First-principles data

Compound & Method & Remark & Result \\
\hline
Nb3Au/3C-SiC(110) Schottky junction & r2SCAN with HSE06 band edges & this method failed its lab check & n-type barrier height 0.24 eV; p-type barrier height 1.98 eV \\
Pm-3m YB6(110) on Fm-3m AgCl(100) & r2SCAN+rVV10 with HSE06 band edges & this method failed a lab check: a barrier's change between two metals on one substrate & n-type barrier height 0.23 eV; p-type barrier height 2.13 eV \\
HfW2/InAlAs2(110) Schottky junction & r2SCAN with HSE06 band edges & this method failed its lab check & n-type barrier height 0.37 eV; p-type barrier height 0.99 eV \\
SnO2(110) contacted by Ti5Al2C3(0001) & r2SCAN+rVV10 with HSE06 band edges & this method failed a lab check: a barrier's change between two metals on one substrate & n-type barrier height -0.48 eV; p-type barrier height 3.33 eV \\
Pt(111) coating on Zr-ended SrZrO3(010) & r2SCAN+rVV10 with HSE06 band edges & - & n-type barrier height 2.95 eV \\
Rh2P on Si(001) & r2SCAN with HSE06 band edges & this method failed its lab check & n-type barrier height 0.48 eV; p-type barrier height 0.64 eV \\
VIr3/CdZnTe2(110) Schottky junction & r2SCAN with HSE06 band edges & this method failed its lab check & n-type barrier height 0.52 eV; p-type barrier height 0.96 eV \\
Au(001) coating on MgF2(110) & r2SCAN+rVV10 with HSE06 band edges & - & n-type barrier height 3.35 eV \\